Simulation summary

## Si(OEt)4 adsorbed on α-cristobalite SiO2(101) with 4.9 single silanols per nm², molecularly adsorbed at 0.61 per nm²
ωB97M-V//r2SCAN+rVV10 results
remark: the same calculation in r2SCAN+rVV10 missed its lab check
adsorption energy, negative when adsorption is favourable: -1.35 eV